Simulation summary

| compound | symmetry | measured | functional | bulk modulus B [GPa] |
|---|---|---|---|---|
| hexagonal tungsten(VI) oxide | No. 173 | WO3 (P21/c): bulk modulus 27 GPa | r2SCAN+U | 52 |
| CsBiSb | C2/m | - | r2SCAN+rVV10 | 16 |